r2SCAN+U+rVV10 predicts that Co(SCN)2 (C2/m) has a density of 2.52 g/cm3. In the lab, it shows a density of 1.955 g/cm³.
RPBE predicts that intermetallic Pd5AgSn3(11-20) (P6_3/mcm) has a surface formation energy of 0.82 J m-2.